At the r2SCAN level, Zn3AlCrN4 (space group R3m) shows a mass per unit volume of 5.17 g/cm3, an energy above the lowest-energy combination of other phases of 205 meV/atom, a cohesive energy of 3.79 eV per atom and a DOS at the Fermi level of 0.07 per eV per atom.